[LDA (VWN)] LiBaAs (P6̄m2, No. 187), external pressure of 0.5 GPa: orientationally averaged effective hole mass (harmonic average) = 0.133 m_0